{"formula": "Co₅RuTa₂", "sg": "No. 65", "case": "substitutional niobium on the tantalum site (Nb_Ta), 1 in 8", "xc": "DFT (PBEsol)", "density of states within about 0.4 eV of the Fermi energy [states/eV per atom]": 1.097}
{"formula": "(110)-oriented Ag₂MgTeSe₄ surface", "sg": "No. 74", "case": "13.9 Å film", "xc": "DFT (PBEsol)", "density of states within about 0.2 eV of the Fermi energy [states/eV per atom]": 0.414}
{"formula": "Ni₇Ir₃", "sg": "No. 12", "xc": "DFT (PBEsol)", "density of states within about 0.2 eV of the Fermi energy [states/eV per atom]": 1.776, "polycrystalline shear modulus in the Voigt-Reuss-Hill approximation [GPa]": 121.9, "polycrystalline Young's modulus (Hill) [GPa]": 319.2, "νH": 0.310, "longitudinal wave velocity of the polycrystalline aggregate [km/s]": 5.576, "speed of sound (shear waves, polycrystal) [km/s]": 2.928}
{"formula": "pentaniobium trisilicide (Nb₅Si₃)", "sg": "No. 69", "case": "substitutional tungsten on the niobium site (W_Nb) (4-fold site), 1 in 20", "xc": "hybrid DFT (HSE06)", "density of states within about 0.4 eV of the Fermi energy [states/eV per atom]": 0.357}
{"formula": "ZrHf₂S₃Se₃", "sg": "No. 157", "case": "2D sheet, 2 layers", "xc": "optB86b-vdW", "electron affinity χ [eV]": 5.24}
{"formula": "MgV2O5", "sg": "Cmcm", "case": "Cd substituting for V, 12.5% Cd", "xc": "DFT (r2SCAN)", "net spin magnetic moment per cell [Bohr magnetons]": 5, "highest spin moment of any atom [Bohr magnetons]": 0.972}
{"formula": "V₂Hf₂C₃", "sg": "No. 12", "case": "substitutional zirconium on the hafnium site (Zr_Hf), 1 in 10", "xc": "DFT (r2SCAN)", "lattice constant a [angstrom]": 10.72, "unit-cell parameter b [angstrom]": 3.153, "length of lattice vector c [angstrom]": 5.263, "⟨d⟩ from the doped site to its 5 NNs [angstrom]": 2.311, "ΔV_atom/V_atom [%]": 0.292}
{"formula": "A15 PtTi₃", "case": "substitutional gold on the platinum site (Au_Pt), 1 in 8", "xc": "r2SCAN-L", "density of states within about 0.4 eV of the Fermi energy [states/eV per atom]": 1.230}
{"formula": "(001)-oriented NiIr₂ surface", "sg": "No. 139", "case": "10.8 Å film", "xc": "DFT (PBEsol)", "surface formation energy [J m⁻²]": 3.43}
{"formula": "(112̄0)-oriented Ni₄Pt₃ surface", "sg": "No. 160", "case": "5.3 Å film", "xc": "DFT (r2SCAN)", "magnetic moment [μB/atom]": 0.67}
{"formula": "vanadium(III) fluoride (VF₃)", "sg": "No. 62", "case": "(001) face, 7.8 Å film", "xc": "GAM", "remark": "doubtful: it includes the strain energy of another functional's geometry", "surface formation energy [J m⁻²]": 0.69}
{"formula": "Au₃TlO₆", "sg": "No. 12", "case": "2D sheet, 2 layers", "xc": "r2SCAN+D3(BJ)", "theoretical bandgap energy [eV]": 1.74}